Computed values

With r2SCAN+D3(BJ), we obtain for HgZn₃S₂Se₂ (Pmm2, #25) a mh* (harmonic average over directions) of 0.294 m₀.
Calculations on ordered ZnTe₀.₂₅Se₀.₇₅ (P-43m, #215) with GLLB-SC yield a mh* (harmonic average over directions) of 0.246 m₀.
Calculations on LiScF4 (R-3m) with vdW-DF2 (remark: doubtful) yield a mh* (harmonic average over directions) of 2.696 m₀.
Calculations on BiTaO4 (Cmmm) with PBEsol yield a mh* (harmonic average over directions) of 0.392 m₀.
Calculations on ordered Mg₀.₂Zn₀.₈S (I-4m2, #119) with PBEsol yield a mh* (harmonic average over directions) of 0.401 m₀.
Calculations on Pb2ScNbO6 (P4/mmm) (on the lattice of Ba2ScNbO6) with r2SCAN+rVV10 (remark: doubtful) yield a mh* (harmonic average over directions) of 0.519 m₀.
With PBE, we obtain for In₄GaP₄As (Cm, #8) a mh* (harmonic average over directions) of 0.108 m₀.
With PBE, we obtain for a two-dimensional (2D) nanosheet of GaSe (remark: doubtful) a mh* (harmonic average over directions) of 2.551 m₀.
With revPBE, we obtain for InAlN2 (P3m1) (+1% biaxial strain in the (0001) plane) a mh* (harmonic average over directions) of 0.413 m₀.
Calculations on ordered Ti₀.₅Zr₀.₅O₂ (P2₁, #4) with GLLB-SC (remark: doubtful) yield a mh* (harmonic average over directions) of 2.633 m₀.
With PBEsol, we obtain for Ba₂PbZr₃O₉ (P4/mmm, #123) (at 5 GPa) (remark: doubtful) a mh* (harmonic average over directions) of 1.576 m₀.
Calculations on In2AlN3 (P-3m1) (at 8 GPa) with PBE (remark: doubtful) yield a mh* (harmonic average over directions) of 0.688 m₀.